First-principles data

Q: What does HSE06 give for Nb incorporated on the Zr sublattice complexed with Ga incorporated on the Zr sublattice in monoclinic zirconium dioxide [P21/c] (charge +1, spin 1/2, about C1 symmetry, nucleus: Zr with 7 O at 2.04 to 2.31 Å, 2.31 Å from the atom with the most spin) (remark: a lower, rearranged state exists; the isotropic part is numerically unsure by about 3 MHz; the isotropic part lacks core polarization)?
A: The isotropic component of the ⁹¹Zr hyperfine tensor is 9.19 MHz.